{"compound": "bixbyite In2O3", "system": "oxygen self-interstitial paired with hafnium at the indium position, charge 0, spin 1/2, on the In site with 6 O at a mean 2.19 Å, about C1 symmetry, nucleus: In with 6 O at 2.09 to 2.22 Å, 3.8 Å from the atom with the most spin", "method": "PBEsol on HSE06 geometries", "remark": "this charge is never the stable one; the isotropic part lacks core polarization", "¹¹⁵In isotropic hyperfine constant [MHz]": -36.0, "anisotropic ¹¹⁵In hyperfine interaction constant b (A∥ = a + 2b) [MHz]": 3.29}